First-principles data

When a film of tetragonal CdZnTe2(100) [zincblende (110)] on orthorhombic P(010) is calculated with r2SCAN+rVV10, the work per unit area to separate the interface into two free surfaces is 0.245 J m-2, the minimum atom–atom distance between film and substrate is 3.49 Å and the interfacial dipole shift is -0.113 eV.
When a film of cubic CaSe(100) on cubic ZnFe2O4(100) is calculated with r2SCAN+rVV10, the work per unit area to separate the interface into two free surfaces is 1.47 J m-2, the minimum atom–atom distance between film and substrate is 2.15 Å and the interfacial dipole shift is -1.87 eV.
When a film of rock-salt MgO(100) on cubic TiNiSn(100) is calculated with r2SCAN+rVV10, the work per unit area to separate the interface into two free surfaces is 0.929 J m-2, the minimum atom–atom distance between film and substrate is 1.94 Å and the interfacial dipole shift is -1.11 eV.
We ran r2SCAN+rVV10 on a film of cubic Si(110) on orthorhombic MoO3(100) and found that its work per unit area to separate the interface into two free surfaces is 1.68 J m-2, its minimum atom–atom distance between film and substrate is 1.63 Å and its interfacial dipole shift is -1.61 eV.
We ran r2SCAN+rVV10 on a film of L12 ThRh3(100) on cubic Ir(100) and found that its work per unit area to separate the interface into two free surfaces is 4.86 J m-2, its minimum atom–atom distance between film and substrate is 2.51 Å and its ΔΦ (film relative to the substrate) is -0.852 eV.
We ran r2SCAN+rVV10 on Fm-3m PbS(100) on F-43m CdTe(100) and found that its work per unit area to separate the interface into two free surfaces is 0.448 J m-2, its minimum atom–atom distance between film and substrate is 2.65 Å and its interfacial dipole shift is -0.871 eV.
We ran r2SCAN+rVV10 on a film of hexagonal NbN(10-10) on rutile CoF2(110) (remark: this method failed a lab check: work of separation) and found that its work per unit area to separate the interface into two free surfaces is 1.14 J m-2.
We ran r2SCAN+rVV10 on a film of ferroelectric orthorhombic HfO2(100) on cubic Rb2SnCl6(100) and found that its work per unit area to separate the interface into two free surfaces is 0.320 J m-2, its minimum atom–atom distance between film and substrate is 2.87 Å and its interfacial dipole shift is 1.78 eV.
When P6/mmm SrAg5(10-10) on F-43m InP(100) is calculated with r2SCAN+rVV10 (remark: this method failed a lab check: work of separation), the work per unit area to separate the interface into two free surfaces is 1.53 J m-2.
We ran r2SCAN+rVV10 on a film of trigonal Co2AlSi2(0001) on rock-salt InTe(111) and found that its work per unit area to separate the interface into two free surfaces is 1.15 J m-2, its minimum atom–atom distance between film and substrate is 2.61 Å and its ΔΦ (film relative to the substrate) is 0.869 eV.
When a film of trigonal MgI2(0001) on orthorhombic KCuO2(010), coincidence cell 2 is calculated with r2SCAN+rVV10, the work per unit area to separate the interface into two free surfaces is 0.131 J m-2, the minimum atom–atom distance between film and substrate is 3.44 Å and the interfacial dipole shift is 0.224 eV.
We ran r2SCAN+rVV10 on a film of L12 VIr3(111) on fcc Cu(111), coincidence cell 2 and found that its work per unit area to separate the interface into two free surfaces is 3.93 J m-2, its minimum atom–atom distance between film and substrate is 2.46 Å and its ΔΦ (film relative to the substrate) is 0.613 eV.
We ran r2SCAN+rVV10 on a film of cubic CdSe(110) on orthorhombic Al2TiO5(010) and found that its work per unit area to separate the interface into two free surfaces is 0.348 J m-2, its minimum atom–atom distance between film and substrate is 2.24 Å and its interfacial dipole shift is -0.399 eV.
We ran r2SCAN+rVV10 on a film of hexagonal Co(0001) on trigonal Li2CeN2(0001) (remark: this method failed a lab check: work of separation) and found that its work per unit area to separate the interface into two free surfaces is 0.933 J m-2.
When a film of body-centered tetragonal In(001) on tetragonal MoSi2(001) is calculated with r2SCAN+rVV10, the work per unit area to separate the interface into two free surfaces is 1.67 J m-2, the minimum atom–atom distance between film and substrate is 2.91 Å and the ΔΦ (film relative to the substrate) is -0.646 eV.
We ran r2SCAN+rVV10 on a film of cubic FeCo(110) on tetragonal BaTiO3(110) (remark: this method failed a lab check: work of separation) and found that its work per unit area to separate the interface into two free surfaces is 1.62 J m-2.
When a film of B2 TbMg(110) on α-Ti3SiC2(0001), coincidence cell 2 is calculated with r2SCAN+rVV10, the work per unit area to separate the interface into two free surfaces is 3.50 J m-2, the minimum atom–atom distance between film and substrate is 2.73 Å and the ΔΦ (film relative to the substrate) is -1.05 eV.
When I4/mmm CsAuCl3(001) on I-4 Cu2ZnSnS4(001) is calculated with r2SCAN+rVV10, the work per unit area to separate the interface into two free surfaces is 0.431 J m-2 and the minimum atom–atom distance between film and substrate is 2.31 Å.
We ran r2SCAN+rVV10 on a film of fcc Ag(100) on cubic CdSe(100) (remark: this method failed a lab check: work of separation) and found that its work per unit area to separate the interface into two free surfaces is 0.859 J m-2.
We ran r2SCAN+rVV10 on a film of fcc Ag(111) on α-MoGe2(100) and found that its work per unit area to separate the interface into two free surfaces is 2.13 J m-2, its minimum atom–atom distance between film and substrate is 2.45 Å and its ΔΦ (film relative to the substrate) is -0.389 eV.
When a film of fcc Al(110) on bcc Nb(110) is calculated with r2SCAN+rVV10, the work per unit area to separate the interface into two free surfaces is 3.67 J m-2, the minimum atom–atom distance between film and substrate is 2.70 Å and the ΔΦ (film relative to the substrate) is -0.444 eV.
We ran r2SCAN+rVV10 on a film of orthorhombic AuSn4(110) on fcc Cu(100), coincidence cell 4 and found that its work per unit area to separate the interface into two free surfaces is 2.26 J m-2, its minimum atom–atom distance between film and substrate is 2.54 Å and its ΔΦ (film relative to the substrate) is -0.261 eV.
When a film of orthorhombic InGaN2(010) [wurtzite (10-10)] on hexagonal ZnO(10-10) is calculated with r2SCAN+rVV10, the work per unit area to separate the interface into two free surfaces is 3.22 J m-2, the minimum atom–atom distance between film and substrate is 1.97 Å and the interfacial dipole shift is -0.408 eV.
We ran r2SCAN+rVV10 on a film of rhombohedral ScCl3(0001) on hexagonal MoS2(0001) and found that its work per unit area to separate the interface into two free surfaces is 0.226 J m-2, its minimum atom–atom distance between film and substrate is 3.47 Å and its interfacial dipole shift is -0.0494 eV.